Calculated properties

NaBiS2 in R-3m, (11-20) face, 4.0 Å thick film; HSE06@PBE; electron affinity 2.31 eV
Ga3AlN3P in Cm, (010) face, 5.0 Å thick film; PBEsol; electron affinity 4.07 eV
SbInSeTe2 in R3m, sheet, 2 layers; PBE+D3(BJ) (remark: doubtful); electron affinity 4.23 eV
Hf2S3Se in Cm, sheet, 1 layer; PBEsol+D3(BJ); electron affinity 5.22 eV
InSbSe3 in R3m, free-standing 2D crystal, 2L; HSE06@PBE (remark: doubtful); electron affinity 5.10 eV
HfO2 in P42/nmc, (100) face, 3.6 Å thick film; PBE; electron affinity 2.17 eV [observed: HfO2 (phase not stated): electron affinity 2.7 eV]
La2OS2 in Pnma, (010) surface, 6.1 Å film; PBEsol; electron affinity 2.85 eV
scheelite-type LuVO4 in I41/a, (001) face, 8.2 Å thick film; PBEsol; electron affinity 4.88 eV
cubic diamond (C), (110) face, 13.8-Å-thick slab passivated with hydrogen; r2SCAN; electron affinity 0.59 eV
ordered ZnSe0.2Te0.8 in R3m, (11-20) face, 4.2 Å thick film; r²SCAN+D3(BJ); electron affinity 2.81 eV
ordered Cd0.5Zn0.5Se in R3m, (11-20) face, 16.8 Å thick film; LDA; electron affinity 4.74 eV
corundum-type In2O3, (0001) face, 7.4 Å thick film; revPBE; electron affinity 4.62 eV [observed: In2O3 (Ia-3): electron affinity 4.5 eV]
GaS, neutral S_Ga center in a sheet, calculated in a cell of 36 atoms; PBE+D3 (remark: doubtful); electron affinity 5.80 eV
LiNbO3-type ZnGeO3, (11-20) face, 10.2 Å thick film; PBE+D3; electron affinity 5.94 eV
α-quartz SiO2 in P3221, (0001) face, 11.0 Å thick film; MS2; electron affinity 4.57 eV [observed: SiO2 (phase not stated): electron affinity 0.9 eV]
AlBN2, (11-20)-oriented film, thickness ~7 Å, P replacing the outermost N atoms; rev-vdW-DF2; electron affinity 3.82 eV
β-Ge3N4 in P63/m, (0001) surface, 7.8 Å film; HSE06@PBE; electron affinity 4.93 eV
ordered AlSb0.5P0.5 in R3m, (11-20) face, 6.2 Å thick film; r2SCAN; electron affinity 5.21 eV
monoclinic ZrO2 in P21/c, (010) face, 10.5 Å thick film; LDA; electron affinity 1.40 eV [observed: ZrO2 (phase not stated): electron affinity 2.4 eV]
PbSnSTe in R3m, (11-20) face, 8.8 Å thick film; HSE06@PBE; electron affinity 3.44 eV
cubic Na3PS4, (001) face, 6.9 Å thick film; PBEsol; electron affinity 3.29 eV
CdSnPAs in R3m, (11-20) face, 8.5 Å thick film; PBEsol; electron affinity 4.54 eV
Cd2HgS2Se in P3m1, (11-20) surface, 8.5 Å film; HSE06@PBE; electron affinity 4.42 eV
rock-salt ZnO in Fm-3m, (110) surface, 15.1 Å film; r2SCAN; electron affinity 4.70 eV [observed: ZnO (P63mc): electron affinity 4.2 eV (approximate value)]